HISS run on orthorhombic Al2Pd8Hf (Immm), (010) facet, 10.3-Å-thick slab finished: vacuum work function = 4.46 eV
HSE run on rhombohedral Mn3RhTe8 (R-3m), sheet, 1-layer slab finished: vacuum work function = 5.04 eV
r²SCAN run on hexagonal PbSe (P63/mmc), (11-20) facet, 6.3-Å-thick slab finished: vacuum work function = 4.48 eV
GGA-PBEsol run on tetragonal Al3RhRu3Ti (P4mm), (110) facet, 6.4-Å-thick slab finished: vacuum work function = 4.76 eV
r2SCAN-L run on hexagonal GaAuZr (P-6m2), (11-20) facet, 8.7-Å-thick slab finished: vacuum work function = 4.33 eV
HSE run on FeNi5 (Cmmm), (010) surface, 15.6 Å film finished: vacuum work function = 4.12 eV
vdW-DF3-opt1 run on rhombohedral Pd3Ge4 (R-3m), (11-20) facet, 9.8-Å-thick slab finished: vacuum work function = 4.79 eV
HSEsol run on tetragonal CoTa4P (P4/mcc), (101) facet, 7.7-Å-thick slab finished: vacuum work function = 4.34 eV